{"compound": "tetragonal KAlSiO4", "space_group": "#82", "method": "SevenNet-0+D3(BJ) (machine-learned potential)", "remark": "without LO-TO splitting", "top zone-centre optical mode [cm-1]": 993}